hybrid DFT (HSE06) predicts that the YScCu2 (110) surface (#123) (9.4 Å film) has a theoretical band gap of 0.00 eV. PBEsol+D3(BJ) predicts that the (0001) surface of Bi2S3 (R-3c) (9.3 Å film) has a VBM depth below vacuum of 4.83 eV. hybrid DFT (HSE06) predicts that the LaYNi2Ge4 (110) surface (#38) (7.4 Å film) has a mean density of states in a window of roughly ±0.2 eV centred on EF of 0.370 states/eV per atom. DFT (r2SCAN) gives a neutral palladium monovacancy (V_Pd) in Na2PdO3 (#12) (36-atom cell) a mean outward NN displacement Δr around the defect of 0.264 Å and a maximum host-atom displacement of 0.318 Å. DFT-PBEsol predicts that MnPd4Al5 (#123) has an incompressibility of 170 GPa. hybrid DFT (HSE06) predicts that a neutral Ag vacancy (next to 4 Ag and 8 Au) in Au7Ag5 (C2/m) (36-atom cell) has a mean density of states in a window of roughly ±0.4 eV centred on EF of 0.220 states/eV per atom. DFT (LDA) predicts that the (001) surface of YIr4Ga6 (I-42m) (13.8 Å film) has a mean density of states in a window of roughly ±0.2 eV centred on EF of 0.542 states/eV per atom. DFT (LDA) gives RbTlS (C2/m) a theoretical direct gap Eg,dir of 1.524 eV. PET-OMat-S (machine-learned potential) gives Ta4Mo3Ir (#47) an E_f of -0.33 eV per atom. DFT (r2SCAN) gives the RhCu4Al5 (110) surface (#83) (9.3 Å film) a mean nearest-neighbour (NN) spacing of 2.502 Å, a separation of the film's two opposite outermost atomic planes of 8.233 Å and a separation of the closest pair of atoms of 2.452 Å. HSE12s gives Fe substituting for Ca in Ca2Ta2O7 (Fd-3m) (1 in 8) (remark: doubtful) a theoretical largest energy gap near the Fermi level of 3.084 eV. DFT-PBEsol predicts that the ordered Rb0.5Li0.5Br (100) surface (#71) (10.7 Å film) has a VBM depth below vacuum of 5.87 eV. vdW-DF2 gives ordered Mg0.75Zn0.25Au (#123) a theoretical band gap of 0.00 eV. DFT (r2SCAN) gives a neutral Zr vacancy in ZrWN (P4/nmm) (24-atom cell, from the pure elements) an E_form of 2.21 eV. DFT (r2SCAN) gives a neutral Pt-on-Y antisite in YPtAg2 (I4/mmm) (36-atom cell) a mean density of states in a window of roughly ±0.4 eV centred on EF of 0.368 states/eV per atom. optB86b-vdW gives the CaMgGe (100) surface (#62) (11.1 Å film) an electron affinity of 2.37 eV. SCAN gives Y2ScGa3O9 (P63) (remark: doubtful: it includes the strain energy of another functional's geometry) a ΔH_mix relative to YGaO3 (P63cm) and ScGaO3 (P63cm) of -0.573 meV/atom. hybrid DFT (HSE06) predicts that NaHCl2 (#12) has a theoretical band gap of 6.69 eV. DFT (r2SCAN) gives the Rh2Pt (101) surface (#139) (10.5 Å film) a WF of 4.84 eV. EAM (force field) predicts that Fe5Co4 (I4/mmm) has an incompressibility of 186 GPa. GW (G₀W₀@r2SCAN) gives the potassium trichloride (001) surface (#2) (15.2 Å film) a theoretical band gap of 5.97 eV. hybrid DFT (HSE06) predicts that Rh4As4TeSe3 (R3) has a density of 8.295 g/cm³, a mean nearest-neighbour (NN) spacing of 2.451 Å, a length of lattice vector a of 8.511 Å, a lattice parameter c of 10.30 Å, an average distance between Te and its 4 nearest neighbours of 2.556 Å and an average distance between Se and its 4 nearest neighbours of 2.502 Å. rMS-RPBEl gives CaMg2CdTeSe3 (Immm) a reciprocal of the direction-averaged inverse hole effective mass of 0.506 m0. r2SCAN+SOC gives the (10-10) surface of TaMoAs2 (P-3m1) (5.7 Å film) a mean density of states in a window of roughly ±0.2 eV centred on EF of 0.764 states/eV per atom.